First-principles data

the Ga-doped Σ17(410)[001] symmetric tilt grain boundary in fcc Cu (substituting for Cu 2.2 Å from the boundary plane, one solute atom per 0.79 nm²) was studied in DFT-r2SCAN (remark: this method missed its lab check), where its E$_{seg}$ relative to a substitutional site in bulk Cu (negative if bound) equals -0.06 eV.